[r²SCAN+rVV10//rev-vdW-DF2] Si-terminated Mo5Si3(110) with an adlayer of (CH3)3CN, surface cell area 1.68 nm² (remark: not checked against measurements): E_f/adsorbate (mean) at 4.2 per nm², gas references CH4, NH3 and H2 = 2.46 eV
[optB88-vdW//rev-vdW-DF2] C5H5 adsorbate layer on the molybdenum (111) surface, surface cell area 1.55 nm² (remark: not checked against measurements; lies above a mixture of thinner and denser layers in rev-vdW-DF2): mean energy of formation per adsorbate from CH4(g) and H2(g) at 3.2 per nm² = 4.34 eV